Simulation summary

1. rhombohedral Sr3La3ScSe8 (R-3m, rhombohedral): r²SCAN+D3(BJ)-ATM electronic DOS in a window of about ±0.4 eV centered on the Fermi energy 0.377 states/eV per atom
2. monoclinic Fe5Co3Pt8 (Pm, monoclinic), neutral Co-on-Fe antisite defect (site 4 of 5), 32-atom simulation cell, with respect to the elemental phases: DFT (PBEsol) E_form 0.32 eV
3. FeAl5 (P21/m), neutral Al vacancy (site 3 of 4), 36-atom cell, Fe-rich: DFT (PBEsol) E_form 1.21 eV
4. orthorhombic CuPbAsS3 (Pmn21, orthorhombic), neutral As-on-S antisite defect (site 4 of 4), 24-atom simulation cell, with respect to the elemental phases: SevenNet-0 (machine-learned potential) E_form 0.96 eV
5. cubic AgIn3 (Pm-3m, cubic), neutral In vacancy (10-fold site), in the indium-rich limit, using a cell of 24 atoms: DFT-LDA (remark: doubtful: it includes the strain energy of another functional's geometry) E_form 0.68 eV
6. monoclinic TiAu9 (C2/m, monoclinic), (010) surface plane, thickness t = 8.0 Å: r2SCAN meta-GGA specific surface energy 1.26 J/m2
7. rhombohedral VSn2Se6 (R-3, rhombohedral), sheet, 1 monolayer: r²SCAN+D3(BJ) cleavage energy 0.33 J/m2
8. Ti5Pt4Pd (P4/mmm): DFT (PBEsol) E_form -0.86 eV/atom
9. tetragonal plutonium ditelluride (P4/nmm, tetragonal), (101) surface plane, thickness t = 7.8 Å: DFT (PBEsol) specific surface energy 0.65 J/m2
10. tetragonal Ag2CdGeS4 (I-42m, tetragonal), neutral Ag vacancy, 32-atom simulation cell, with respect to the elemental phases: HSE06 hybrid DFT (remark: doubtful: it includes the strain energy of another functional's geometry) E_form 1.58 eV
11. monoclinic CsRbO2Cl (Cm, monoclinic), (010) surface plane, thickness t = 7.3 Å: r2SCAN meta-GGA (remark: doubtful: the cells may differ in a second way, such as a distortion that only some of them made, so their differences needn't come from the stated change) workfunction 3.92 eV
12. wolframite-type magnesium wolframate (P2/c, monoclinic), substitutional Sc on the Mg site, substitution level 1/4: HSE06 hybrid DFT ΔE_sub -1.19 eV
13. tetragonal LaTaGe (P4/nmm, tetragonal): r²SCAN+SOC (remark: doubtful: it includes the strain energy of another functional's geometry) E_form -0.58 eV/atom
14. rhombohedral Mg4Rh2PtAu (R-3m, rhombohedral), neutral Pt vacancy, 32-atom simulation cell, with respect to the elemental phases: PET-OMat-S (machine-learned potential) E_form 2.12 eV
15. orthorhombic In7P6As (Imm2, orthorhombic), substitutional S on the P site (site 3 of 3), substitution level 1/12: PBEsol+D3(BJ) (remark: doubtful: it includes the strain energy of another functional's geometry) ΔE_sub -0.22 eV
16. rhombohedral Ga2Al5P4As3 (R3m, rhombohedral), neutral Al vacancy (site 1 of 5), 42-atom host supercell: GAM (remark: doubtful: the moment doesn't fit the electron count, so bands are partly filled on this k-mesh) total spin magnetic moment of the cell 2.817 μB, maximum site-projected spin moment 0.317 μB
17. monoclinic InGa5P4As2 (Cm, monoclinic), substitutional Cd on the Ga site (site 4 of 5), substitution level 1/15: SevenNet-l3i5 (machine-learned potential) ΔE_sub 0.82 eV
18. orthorhombic Sr2Au3Ga4Bi (C222, orthorhombic): HSE06 hybrid DFT electronic DOS in a window of about ±0.4 eV centered on the Fermi energy 0.324 states/eV per atom
19. trigonal BaRhTeO6 (P312, trigonal), (11-20) surface plane, thickness t = 10.5 Å: HSE06 hybrid DFT (remark: doubtful: a missing or small moment may come from starting with too little spin, or none) maximum site-projected spin moment 0.000 μB
20. Au2Sn (I4/mmm), (100) surface, 13.0 Å film: DFT-LDA workfunction 4.63 eV
21. WZ aluminium arsenide, (11-20) surface plane, thickness t = 6.0 Å: DFT (PBEsol) specific surface energy 0.79 J/m2
22. orthorhombic Cu2GeS2Se (Imm2, orthorhombic), substitutional Sn on the Ge site, substitution level 1/5: r2SCAN meta-GGA length of lattice vector a 3.853 Å, unit-cell parameter b 11.35 Å, c lattice constant 5.397 Å, ⟨d⟩ from the doped site to its 4 NNs 2.506 Å, volume change per atom 1.686 %
23. monoclinic LuAg4 (C2/m, monoclinic), neutral Lu-on-Ag antisite defect, 30-atom host supercell: r2SCAN meta-GGA electronic DOS in a window of about ±0.4 eV centered on the Fermi energy 0.307 states/eV per atom
24. BaFeSi3, (100) film, about 8 Å thick (on the ordered crystal's own axes): DFT (PBEsol) calculated electronic band gap 0.00 eV